Calculated properties

HfTiGe2Si2 (F222) (-1% uniaxial strain along [100]) was studied in PBEsol, where its longest distance from Ge to its first shell of neighbours equals 2.899 Å and its mean transverse strain equals 0.188 %.
Within PBE, GeHf2O6 (C222) (+1.5% biaxial strain in the (100) plane) is found to have a longest distance from Ge to its first shell of neighbours of 1.762 Å and a strain normal to the (100) plane of -2.056 %.
Within PBEsol, W5Ge4Si6 (Cm) (+2% biaxial strain in the (001) plane) is found to have a longest distance from Ge to its first shell of neighbours of 2.777 Å and a strain normal to the (001) plane of -0.776 %.
Within PBEsol, Pb4C3Ge (Amm2) (-2% uniaxial strain along [001]) is found to have a longest distance from Ge to its first shell of neighbours of 2.592 Å and a mean transverse strain of 0.697 %.
Y2GeSiO7 (Cm) (-0.75% biaxial strain in the (010) plane) was studied in PBE, where its longest distance from Ge to its first shell of neighbours equals 1.763 Å and its strain normal to the (010) plane equals 0.828 %.
Si5C3Ge2 (Imm2) was studied in r2SCAN, where its longest distance from Ge to its first shell of neighbours equals 2.326 Å.
Pd2Ni2GeSi3 (Pm) (+1% biaxial strain in the (001) plane) was studied in PBEsol, where its longest distance from Ge to its first shell of neighbours equals 2.528 Å and its strain normal to the (001) plane equals -1.081 %.
Within PBE, GeSi2N4 (P21/m) (+0.8% biaxial strain in the (001) plane) is found to have a longest distance from Ge to its first shell of neighbours of 1.879 Å and a strain normal to the (001) plane of -0.597 %.